| crystal | system | theory | remark | harmonic wavenumber [cm-1] |
|---|---|---|---|---|
| Si(100)-(2×1), with one OH and one H on each dimer, and every OH on the same side of the row | band of the antisymmetric C-H stretch of CH2 bonded to C and N (mixed with the antisymmetric C-H stretch of CH3 bonded to N; the higher in wavenumber of 2 such; one mode per cell) at the reacting site after the step O-H* + Hf(NEtMe)4 → O-Hf(NEtMe)3* + HNEtMe, 1.2 nm² cell | rev-vdW-DF2 | the product may have lower forms | 2912 |